r²SCAN gives the (20-1) face of Ba₃CuZn₃ (No. 12) (remark: on (20−1), next to Ba and Zn) a dissociative adsorption barrier of gas-phase H₂ (r2SCAN) of 0.1 eV, a r2SCAN dissociative adsorption energy of H₂ (adjacent fragments) of -0.74 eV and a transition-state (TS) energy for H₂ splitting at the r2SCAN level of 0.10 eV. HSE06 predicts that tetragonal TmAgTe₂ (remark: 4f levels left out) has a calculated Eg^dir of 1.45 eV and a calculated E_gap with SO coupling of 1.37 eV. RPBE predicts that the (001) surface of Tm4Ni3Ga (Pmm2) has a RPBE molecular adsorption energy of NH₃ of -0.59 eV. r²SCAN predicts that AgAlSnSe4 (I-4) has a calculated bandgap energy of 1.57 eV. Experiment gives AgAlSnSe4 (tetragonal) a band gap of 1.85 eV. r2SCAN+rVV10 gives GaAl₂Sb₃ (No. 9) a calculated Eg^dir of 1.28 eV. r²SCAN gives the (01-1) face of Mo₁₁RhSi₂₄ (No. 1) a surface formation energy of 1.70 J m⁻². r²SCAN gives the (0001) face of Zr₄Ti₃ (No. 176) a surface formation energy of 1.84 J m⁻². r2SCAN+rVV10 predicts that AuGa3(NO2)4(NO3)16 (C2) has a calculated bandgap energy of 2.13 eV.